With HSE, we obtain for a random alloy of Sr0.667Ca0.333Ta2O6 [Pnma] a calculated E_g (with SOC) of 4.93 eV and a calculated band-gap bowing of 0.01 eV.
Calculations on Al on Sc's site next to a vacancy of Sc in cubic Sc2O3 [Ia-3] with PBE0 (remark: the host may rearrange around Al_Sc–v_Sc(+1); the host may rearrange around v_Sc(+1)) yield a binding energy E_b ((Al(Sc)–Vac(Sc))⁺ from Al(Sc)⁰ + Vac(Sc)⁺, positive = bound) of 0.58 eV.